DFT (r2SCAN) run on fcc Cu(111) / D022 Al3Nb(112) junction, bottom layer named first, 15:3 surface-cell coincidence, residual strain ≤ 2.1%, close-packed rows at 11° to those of the preceding crystal (remark: this method missed its lab check; an idealized interface) finished: work of adhesion between lower Cu and upper Al₃Nb = 2.85 J m-2